one Cu adatom on strained Al(111) (εxx = εyy = +1.5%)
functional: transition-state theory on RPBE with r2SCAN+rVV10's prefactor
remark: not checked against measurements; the prefactor is assumed, and may be tenfold off
rate per path of exchange with a surface atom (25 °C): 1.4e+06 s⁻¹
rate per path of exchange with a surface atom (100 °C): 2.6e+07 s⁻¹
rate per path of exchange with a surface atom (250 °C): 7.1e+08 s⁻¹
rate per path of exchange with a surface atom (400 °C): 4.5e+09 s⁻¹

individual Os atom on the (100) surface of Cu
functional: transition-state theory on r2SCAN+rVV10
remark: this method missed its lab check on barriers; the prefactor is assumed, and may be tenfold off
rate per path of exchange with a surface atom (25 °C): 50 s⁻¹
rate per path of exchange with a surface atom (100 °C): 7500 s⁻¹
rate per path of exchange with a surface atom (250 °C): 2.2e+06 s⁻¹
rate per path of exchange with a surface atom (400 °C): 5.3e+07 s⁻¹

a single Ni adatom on Au(111)
functional: transition-state theory on PBEsol with r2SCAN+rVV10's prefactor
remark: the same calculation in r2SCAN+rVV10 missed its lab check on barriers; the prefactor is assumed, and may be tenfold off
rate per path of exchange with a surface atom (25 °C): 0.00068 s⁻¹
rate per path of exchange with a surface atom (100 °C): 0.96 s⁻¹
rate per path of exchange with a surface atom (250 °C): 3700 s⁻¹
rate per path of exchange with a surface atom (400 °C): 360000 s⁻¹

a single Hf adatom on Ir(100)
functional: transition-state theory on r2SCAN+rVV10
remark: this method missed its lab check on barriers; the prefactor is assumed, and may be tenfold off
rate per path of exchange with a surface atom (25 °C): 8.5e-17 s⁻¹
rate per path of exchange with a surface atom (100 °C): 4.3e-11 s⁻¹
rate per path of exchange with a surface atom (250 °C): 0.00014 s⁻¹
rate per path of exchange with a surface atom (400 °C): 0.55 s⁻¹